DFT results

Formula, Symmetry, Case, Theory, Remark, Result
TaNb2N3, P-3m1, "Zr substituting for Nb (site 1 of 2), 1 in 16", SG4, -, DOS within ~0.4 eV of E_F 0.221 states/eV per atom
Rh₆CaAs₄, P6̄m2, "point defect P(As) (9-fold site), substituted fraction x = 1/12", r2SCAN, -, DOS within ~0.4 eV of E_F 0.447 states/eV per atom
GaMn₄V₃, Pmmm, "point defect Hg(Ga), substituted fraction x = 1/4", PBEsol, doubtful, DOS within ~0.4 eV of E_F 0.676 states/eV per atom; spin polarization near E_F -37.66 %; net spin magnetization integrated over the cell 7.766 μ_B; maximum site-projected spin moment 1.064 μ_B
Ag₄YMg₈, C2/m, -, r2SCAN, -, DOS within ~0.4 eV of E_F 0.467 states/eV per atom
Sn₂ScLa₉, P4/mmm, "point defect Laᵢ×, 24-atom supercell", r2SCAN, -, DOS within ~0.4 eV of E_F 1.155 states/eV per atom
W₅VN₆, P6̄m2, "point defect C(N) (site 1 of 3), substituted fraction x = 1/24", rMS-RPBEl, -, DOS within ~0.4 eV of E_F 0.470 states/eV per atom
Ga₆Au₃Sr₂, P31m, "point defect V(Ga)× (3-fold site), 33-atom supercell", r2SCAN, -, DOS within ~0.4 eV of E_F 0.379 states/eV per atom
PdNb₂, P4/nmm, "point defect Ta(Nb) (next to 13 Nb and 1 Pd), substituted fraction x = 1/16", PBEsol, -, DOS within ~0.4 eV of E_F 0.825 states/eV per atom
AlIr₅Mg₂B₂, P4/mbm, "point defect Mg(Ir)× (4-fold site), 40-atom supercell", HISS, -, DOS within ~0.4 eV of E_F 0.171 states/eV per atom
Ti₅Zr₂N₇, R3̄m, "point defect Pb(Ti) (site 3 of 3), 6.67% Pb doping", HSE06, "doubtful: the cells may differ in a second way, such as a distortion that only some of them made, so their differences needn't come from the stated change", DOS within ~0.4 eV of E_F 0.259 states/eV per atom
Mo₃Nb₂Si₁₀, Fmmm, "point defect Mo(Nb)×, 45-atom supercell", r2SCAN, -, DOS within ~0.4 eV of E_F 0.232 states/eV per atom
Bi₂TiZr₆, P6̄2m, "point defect Hf(Zr) (14-fold site), 8.33% Hf doping", r²SCAN+SOC, -, DOS within ~0.4 eV of E_F 0.736 states/eV per atom
V, Im3̄m, -, PBEsol, -, DOS within ~0.4 eV of E_F 1.629 states/eV per atom
CsCl-type AlY, -, -, WC, -, DOS within ~0.4 eV of E_F 0.457 states/eV per atom
Ir₇Nb, Fm3̄m, "point defect Cᵢ×, 32-atom supercell", HISS, -, DOS within ~0.4 eV of E_F 0.499 states/eV per atom
RuI₃, P3̄1m, "point defect V(Ru)×, 24-atom supercell", r²SCAN+D3(BJ), -, DOS within ~0.4 eV of E_F 0.902 states/eV per atom; spin polarization near E_F -38.69 %; maximum site-projected spin moment 0.960 μ_B